Tetrakis(ethylmethylamido)hafnium adsorbed on hydroxylated m-ZrO₂(1̄11) with 4.5 bridging OH/nm² (cell footprint 1.33 nm²) was studied in rev-vdW-DF2//r2SCAN+rVV10 (remark: not checked against measurements; includes a rearrangement of the surface), where its molecular ΔE_ads (negative for binding) equals -1.75 eV.